Formula & Case & Theory & Remark & Passivation reaction energy (negative if exothermic) exchanging atoms with rhombohedral Sb and Ge (Fermi level at mid-gap of Ge) [eV] \\
\hline
Ge dangling bond (backed by three O) with Sb in place of the Ge near the interface of GeO2 on Ge(001) & within non-crystalline GeO$_{2}$, 3.6 Å from interface no. 2 & HSE06 hybrid DFT & one site in one model; a nearby site is lower; a lower state of another sort isn't counted; not checked against measurements & -0.57 \\